First-principles data

Q: What does r²SCAN+rVV10 give for the etch step (*Ge)(*GeH)2Ge(NH2) + HF(g) → (*Ge)(*GeH)GeF(NH2) + *GeH2 (HF breaking the Ge-Ge chain bond) on Ge(110):H (1 H per top Ge) (periodic slab with a lateral area of 1.36 nm²) (remark: this method missed its lab check on barriers)?
A: The reaction barrier measured from the adsorbed initial state is 2.29 eV, the relative TS energy (separated reactants = 0) is 1.66 eV and the Ea,rev is 0.96 eV.

Task: estimate the HSE06-D3(BJ)//r²SCAN+rVV10 with a CCSD(T) cluster correction result for the etch step (*N)SiF3 + HF(g) + HF(g) → *NH + HF(g) + SiF4(g) (HF breaking the last Si-N back bond, with a second HF as the proton's relay; once the site has reacted with 2 HF) on β-Si₃N₄(0001) with F and NH coverages of 6.0 and 6.0 nm⁻² (periodic slab with a lateral area of 1.50 nm²) (remark: r2SCAN+rVV10 missed its lab check on barriers).
Answer: reaction barrier measured from the adsorbed initial state 1.54 eV, relative TS energy (separated reactants = 0) 0.82 eV and reverse barrier height measured from the adsorbed product state 2.18 eV

Q: What does RPBE//r²SCAN+rVV10 give for the reaction O-Sn(iPr)(NMe2)2* + NH3 → O-Sn(iPr)(NH2)(NMe2)* + HNMe2 (co-reactant's ligand exchange; following O-H* + Sn(iPr)(NMe2)3 → O-Sn(iPr)(NMe2)2* + HNMe2; the grafted Sn is bonded to one O of the surface) on OH-terminated α-cristobalite SiO₂(101) with 4.9 OH nm⁻² as single silanols (periodic cell with a 1.63 nm² cross section) (remark: r2SCAN+rVV10 missed its lab check on barriers; a higher saddle may lie on the way; a lower path may exist; the saddle covers only part of the step)?
A: The ΔE‡ relative to the adsorbed reactants is 0.57 eV, the relative energy of the TS (separated reactants = 0) is 0.25 eV, the Ea,rev (from adsorbed products) is 0.50 eV and the effective activation barrier E_eff (maximum height of any state above any preceding state, desorption included) is 0.57 eV.

Task: estimate the RPBE//r²SCAN+rVV10 result for the reaction BH2* → BH* + H* (decomposition of an adsorbed fragment; the group's H moves to a surface C atom that is two bonds from its site) at two neighbouring top atoms (C-BH2 and bare C) on otherwise H-covered diamond(111) surface (periodic cell with a 0.88 nm² cross section) (remark: r2SCAN+rVV10 missed its lab check on barriers).
Answer: Ea 0.88 eV and Ea,rev 0.70 eV